Simulation summary

| compound | space group | system | theory | remark | result |
|---|---|---|---|---|---|
| barium copper oxide (Ba₂Cu₂O₃) | C2/m | (1 0 0) surface plane, terminated by O over Ba | r²SCAN | - | out-of-plane displacement of outer oxygen atoms (positive away from the slab centre) -0.17 Å |
| barium calcium palladium oxide (Ba₂CaPd₃O₆) | Fmmm | antisite Ca on the Ba sublattice, 8f (0.25, 0.25, 0.25), growth conditions giving the lowest defect formation energy | r2SCAN with HSE06 band edges | further charges may be stable | formation energy in the 0 charge state with the Fermi level at the valence band maximum 1.01 eV |
| BaIn2O4 | P21/m | Ni on In's site, site 2e at 0.84 0.25 0.89 | r2SCAN with HSE06 band edges | - | ε(1+/0) − Ev 1.45 eV; Ec − ε(1+/0) 2.26 eV; ε(0/1−) − Ev 2.17 eV; Ec − ε(0/1−) 1.53 eV |
| zirconium iron silicide (Zr₄Fe₄Si₇) | I4/mmm | (2 1 0) surface plane, terminated by ZrSi₂ over Si | r²SCAN | - | work function φ 4.0 eV |